With r²SCAN, we obtain for a Ga atom (bonded to 4 O; 3.67 Å from the defect) at interstitial H (charge +1; as a hydroxyl; nearest metals Zn at 2.3 Å, Ga at 2.5 Å, In at 2.6 Å, Zn at 2.8 Å and In at 2.9 Å) in low-density amorphous structure of InGaZnO$_{4}$ at 5.53 grams per cubic centimetre (remark: such values missed their lab check; a learned potential made the glass) a ⁷¹Ga quadrupolar coupling constant C_Q of -19.4 MHz and an electric field gradient asymmetry parameter of 0.62.